Simulation summary

ZnInGaO4 [R3m], H on O's site, ordered model, (1 Ga + 3 Zn)-coordinated O site, charge +1, no free-carrier scattering, 1e20 defects/cm³ / r2SCAN + T-matrix and Boltzmann transport (remark: this method missed its lab check on dopants that give free carriers; the real, disordered material conducts heat much less well) / mean phonon-defect scattering rate from the mass change alone (1.5 THz) 0.023 ns⁻¹